Computed values

[DFT-PBEsol] iridium in Fm-3m, foreign W atom on the (111) crystal face, W adsorbed at a threefold hcp site on the terrace, one every 8.1 Å along the step direction, unreconstructed (332) vicinal with 12.5 Å wide terraces and close-packed type-B steps (triangular microfacets): vertical distance above the unrelaxed terrace plane = 1.68 Å, nearest W–Ir separation = 2.35 Å
[DFT-PBEsol] elemental ruthenium in P63/mmc, S atom adsorption on the (0001) surface, close-packed A step (square-faceted riser), non-reconstructed (01-19) vicinal with terraces of mean width 10.5 Å bounded alternately by A and B steps, S midway between steps at an hcp hollow site with 3 terrace Ru neighbors, line density 1 S per 8.1 Å of step: vertical distance above the unrelaxed terrace plane = 1.60 Å, nearest S–Ru separation = 2.28 Å
[DFT-PBEsol] nickel monoaluminide in Pm-3m, O atom adsorption on the (110) surface, O at the terrace centre of unreconstructed vicinal (5 4 -1) (terraces 10.5 Å, step line [1-11]), one O every 9.9 Å of step, coordination 1 Al + 2 Ni, all of the terrace: vertical distance above the unrelaxed terrace plane = 1.10 Å, nearest O–Al separation = 1.76 Å
[DFT-PBEsol] molybdenum in Im-3m, P atom adsorption on the (110) surface, surface: vicinal (5 4 -1), unreconstructed, step direction: [1-11], terrace width: 11.5 Å, coverage: 1 P per 8.1 Å of step, site: terrace center, Mo neighbors: 4 (terrace): vertical distance above the unrelaxed terrace plane = 1.62 Å, nearest P–Mo separation = 2.36 Å
[DFT-PBEsol] aluminium in Fm-3m, foreign Si atom on the (111) crystal face, Si dopant occupying a surface Al lattice site in the middle of the terrace, one dopant per 8.5 Å step length, non-reconstructed (332) vicinal slab, 13.1 Å terraces, close-packed B-step with a triangular microfacet: vertical distance above the unrelaxed terrace plane = -0.15 Å, nearest Si–Al separation = 2.71 Å